Computed values

r2SCAN predicts that the Ti₀.₇Be₀.₃O₁.₇/Si interface (remark: a learned potential made the glass; this method failed its lab check) has a dielectric layer mass density of 3.078 g cm⁻³ and a high-frequency dielectric constant of the insulator of 4.056.